{"compound": "Ru deposition on an Ru(0001) substrate by thermal ALD with sequential exposures to Ru(CH2CHCHCH2)(CO)3 and then H2O", "system": "doses: 10 Pa for 2 s then 100 Pa for 10 s, with 5 s purges", "method": "a mean-field microkinetic model on rev-vdW-DF2 (worse than guessing on published processes)", "remark": "this model missed its lab check; the precursor already loosens a ligand as it lands; the model has no sink for the precursor's carbon, so any that stays limits growth; self-limited growth, with solid C favoured", "net growth per cycle of ruthenium at a deposition temperature of 300 °C [atoms/nm²]": 3.4}